{"compound": "MgCu2SiSSe3", "space_group": "Cm", "system": "-1.6% biaxial strain in the (001) plane", "method": "PET-MAD-S 1.6 (machine-learned potential)", "average volume per atom [A^3/atom]": 20.8}
{"compound": "TiSCl", "space_group": "C2/m", "method": "r2SCAN+rVV10", "remark": "without LO-TO splitting", "maximum zone-center phonon frequency (no LO-TO splitting) [1/cm]": 423}
{"compound": "Ru2Co2Cu", "space_group": "I4mm", "method": "PBEsol", "average volume per atom [A^3/atom]": 11.7}
{"compound": "WNbV2C3", "space_group": "R3m", "method": "HSE12s", "mean density of states in a window of roughly ±0.2 eV centred on EF [states/eV per atom]": 0.395}
{"compound": "TiNiGe", "space_group": "P4/nmm", "method": "r2SCAN", "mean density of states in a window of roughly ±0.2 eV centred on EF [states/eV per atom]": 0.456}
{"compound": "Nb3Co2NiSi3", "space_group": "P3m1", "method": "SCAN", "average volume per atom [A^3/atom]": 15.1}
{"compound": "InGa3Al3P7", "space_group": "R3m", "method": "HSE03+SOC", "average volume per atom [A^3/atom]": 21.2}
{"compound": "Fe2CoPt", "space_group": "I4/mmm", "method": "PBEsol+DMFT", "largest local d moment surviving at long times in the paramagnet [μB]": 2.107, "maximum equal-time d-shell moment [μB]": 2.545}
{"compound": "URh5Al2", "space_group": "I4/mmm", "method": "HSE06", "calculated E_gap [eV]": 0.00}
{"compound": "NpNi2Si2", "space_group": "I4/mmm", "method": "HSE06", "remark": "not the ground state", "mean density of states in a window of roughly ±0.2 eV centred on EF [states/eV per atom]": 0.484, "near-EF spin polarization [%]": -28.52, "largest local magnetic moment (spin contribution) [μB]": 3.135}
{"compound": "WCoCu4", "space_group": "F-43m", "method": "MACE-MPA-0 (machine-learned potential)", "B0 [GPa]": 204}
{"compound": "BaScGeF", "space_group": "P4/nmm", "method": "r2SCAN", "formation energy per atom [eV/atom]": -2.07}
{"compound": "Ca8Bi3SbO2", "space_group": "Amm2", "method": "r2SCAN", "formation energy per atom [eV/atom]": -1.77}
{"compound": "Mn3Co4Ge", "space_group": "P4/mmm", "method": "r2SCAN", "average volume per atom [A^3/atom]": 11.6}
{"compound": "Co2NiPt2", "space_group": "R3m", "system": "on the lattice of Co2NiAl2", "method": "PBEsol", "mean density of states in a window of roughly ±0.2 eV centred on EF [states/eV per atom]": 1.695, "near-EF spin polarization [%]": -56.84, "C11 [GPa]": 544.2, "C12 [GPa]": 328.3, "C13 [GPa]": 242.8, "C33 [GPa]": 501.5}
{"compound": "NiCuSn2", "space_group": "P21/m", "method": "PET-OMat-S (machine-learned potential)", "G_VRH [GPa]": 33.03, "Young's modulus E in the Hill approximation [GPa]": 88.21, "Hill-averaged Poisson ratio": 0.336, "longitudinal wave speed cL in a polycrystal [km/s]": 3.966, "polycrystalline transverse sound velocity [km/s]": 1.973, "elastic-constant Debye temperature TD [K]": 253.4}